BaB$_{2}$O$_{4}$ (R-3c)
functional: r2SCAN+rVV10
bulk modulus K: 48 GPa
expt.: BaB2O4 (phase not stated): bulk modulus 60.6 GPa

W6Co7 (R-3m)
functional: DFT-r2SCAN
bulk modulus K: 249 GPa

Ti$_{3}$Mn$_{3}$C (titanium manganese carbide) (Fd-3m)
functional: DFT-r2SCAN
bulk modulus K: 90 GPa

ordered Cd$_{0.5}$Zn$_{0.5}$O (P-4m2)
functional: DFT-r2SCAN
bulk modulus K: 127 GPa

Sc$_{2}$TiPd$_{4}$SbTe$_{3}$ (P-42m)
functional: DFT-r2SCAN
bulk modulus K: 88 GPa

Ti2MnGa5 (P4/mmm)
functional: DFT-PBEsol
bulk modulus K: 126 GPa

HfTaCrMn$_{2}$SiH$_{3}$ (Cm)
functional: DFT-r2SCAN
bulk modulus K: 140 GPa

Cs$_{4}$Sb$_{2}$IBr$_{2}$Cl$_{9}$ (I-4m2)
functional: DFT-r2SCAN
bulk modulus K: 11 GPa

Ni2GeO4 (Fd-3m)
functional: r2SCAN+U
bulk modulus K: 208 GPa
expt.: bulk modulus 203 GPa

BaHgICl (P4/nmm)
functional: DFT-r2SCAN
bulk modulus K: 13 GPa

Co2VAl (Fm-3m)
functional: DFT-r2SCAN
bulk modulus K: 206 GPa

LiAg$_{2}$F$_{6}$ (lithium silver fluoride) (P321)
functional: DFT-r2SCAN
bulk modulus K: 56 GPa

ScCo$_{2}$Sn intermetallic (I4/mmm)
functional: DFT-r2SCAN
bulk modulus K: 138 GPa

LiMnOF (P3m1)
functional: r2SCAN+U
bulk modulus K: 74 GPa

Fe$_{7}$Al intermetallic (Im-3m)
functional: DFT-r2SCAN
bulk modulus K: 173 GPa

Mg$_{2}$MoO$_{4}$ (magnesium molybdenum oxide) (Fd-3m)
functional: r2SCAN+U
bulk modulus K: 163 GPa

Mg$_{7}$Mn$_{5}$V$_{4}$O$_{16}$ (magnesium manganese vanadium oxide) (R3m)
functional: r2SCAN+U
bulk modulus K: 168 GPa

ZrMn$_{3}$Sb$_{8}$ (zirconium manganese antimonide) (R-3)
functional: DFT-r2SCAN
bulk modulus K: 58 GPa

PbBiOF$_{3}$ (P4/nmm)
functional: DFT-r2SCAN
bulk modulus K: 95 GPa

FeGa$_{2}$N$_{3}$ (iron gallium nitride) (Cmc2$_{1}$)
functional: DFT-r2SCAN
bulk modulus K: 190 GPa

AgSbSe$_{2}$ (R-3m)
functional: r2SCAN+D4
bulk modulus K: 67 GPa

Zr2NbMoN4 (Pmn21)
functional: DFT-r2SCAN
bulk modulus K: 290 GPa

Mn$_{2}$TiTe$_{4}$ (manganese titanium telluride) (C2/m)
functional: DFT-r2SCAN
bulk modulus K: 50 GPa

Mg$_{4}$HfPd$_{15}$ intermetallic (P4/mmm)
functional: DFT-r2SCAN
bulk modulus K: 150 GPa

BaTi2Bi2 (I4/mmm)
functional: DFT-PBEsol
bulk modulus K: 53 GPa

Co$_{2}$NbN$_{2}$ (cobalt niobium nitride) (C2/m)
functional: r2SCAN+rVV10
bulk modulus K: 250 GPa

Nb$_{2}$Fe intermetallic (Pmmm)
functional: DFT-PBEsol
bulk modulus K: 198 GPa

Fe$_{5}$O$_{8}$ (iron oxide) (C2/m)
functional: r2SCAN+U
bulk modulus K: 162 GPa

Mn$_{2}$NiAl$_{3}$ intermetallic (P-3m1)
functional: DFT-r2SCAN
bulk modulus K: 125 GPa

CaPtTe (calcium platinum telluride) (F-43m)
functional: r2SCAN+rVV10
bulk modulus K: 79 GPa

Al$_{2}$Sb$_{3}$F$_{15}$ (R3)
functional: DFT-r2SCAN
bulk modulus K: 33 GPa

Ta$_{2}$VNi$_{6}$Ga$_{3}$ intermetallic (Cmcm)
functional: DFT-r2SCAN
bulk modulus K: 193 GPa